DSH+SOC run on Ti2Pt2GeSi (space group R3m), -1% biaxial strain in the (0001) plane finished: computed electronic band gap = 1.4 eV
HSEsol run on YAu₂Al₃ (space group No. 191) finished: computed electronic band gap = 0.0 eV
HISS run on Ta6Zn2GaAl3 (space group C2) finished: computed electronic band gap = 0.0 eV
HSEsol run on Pd₂CuSn₄ (space group No. 166), [0001]–[1-100] shear strain: +3.6% finished: computed electronic band gap = 0.0 eV
DFT-LDA run on Cu₃AsTe₄ (space group No. 215), under 0.5 GPa finished: computed electronic band gap = 0.0 eV
PBEsol+DMFT run on TiRuNiZn (space group No. 47) finished: computed electronic band gap = 0.0 eV
TASK run on Sn2S3Se (space group Pm) finished: computed electronic band gap = 1.8 eV
HSE06+D3 run on Sn3ZnO4 (space group Amm2) finished: computed electronic band gap = 1.3 eV
HSE run on MgPbHg₂S₄ (space group No. 121) finished: computed electronic band gap = 1.5 eV
r²SCAN run on CsRbAuAs (space group Ama2) finished: computed electronic band gap = 1.3 eV
GGA-PBEsol run on Bi2WO6 (space group Aea2), at 4 GPa (remark: doubtful: two programs disagree under PBEsol) finished: computed electronic band gap = 1.7 eV
HSE run on LaZnAl (space group No. 44), biaxial ε∥ = -1%, (001) plane finished: computed electronic band gap = 0.0 eV